Simulation summary

r²SCAN+rVV10 gives Fm-3m CoSi2(111) on Cmcm InVO4(010) (remark: this method failed a lab check: work of separation) a work of interfacial separation of 1.78 J/m^2.